compound	symmetry	functional	average volume per atom [Å3/atom]
V2NbC2	No. 166	MACE-MPA-0 (machine-learned potential)	11.1